1. α-cristobalite SiO2 (101) with silanol number αOH = 4.9 nm⁻² (single silanols), N atom (in C4H11NSi; bonded to 2 C and Si; accepting an H bond from O) of the adsorbed product of the step O-SiH2(NEt2)* + H → O-SiH(NEt2)* + H2 (earlier: SiH2(NEt2)2 binds at O-H and loses NEt2 as HNEt2), at a coverage of 0.61/nm²: r2SCAN ΔSCF on r2SCAN+rVV10 geometries (remark: its lab check passed, but had no case like this; the product may have lower forms) core-level N 1s binding energy (from the vacuum level of the adsorbate-free surface, calibrated to one measured line) 404.34 eV
2. (0001) surface of β-Si3N4 with NH2 and NH coverages of 6.0 and 6.0 nm⁻², N atom (in C6H18HfN3; bonded to 2 H and Hf; accepting an H bond from N) of the adsorbed product of the step N-Hf(NEtMe)3* + NH3 → N-Hf(NH2)(NEtMe)2* + HNEtMe (earlier: Hf(NEtMe)4 binds at N-H and loses NEtMe as HNEtMe), at a coverage of 0.67/nm²: r2SCAN ΔSCF on r2SCAN+rVV10 geometries (remark: its lab check passed, but had no case like this; the product may have lower forms) core-level N 1s binding energy (from the vacuum level of the adsorbate-free surface, calibrated to one measured line) 401.23 eV, core-level N 1s binding-energy shift (relative to the substrate's own line) 0.81 eV, initial-state part of the N 1s shift (relative to the substrate's own line) 0.09 eV, final-state (screening) part of the N 1s shift (relative to the substrate's own line) 0.72 eV
3. clean Ru(0001), N atom (bonded to 2 C and Ta; one of 2 alike) of intact adsorbed Ta(NMe2)5, at a coverage of 0.99/nm²: PBEsol ΔSCF on r2SCAN+rVV10 geometries (remark: its lab check passed, but had no case like this; at best metastable, as a reacted form is lower; the hole is probably overscreened in this small cell; a charge-transfer final state, so the main line may lie higher) core-level N 1s binding energy (from the Fermi level, calibrated to one measured line) 397.99 eV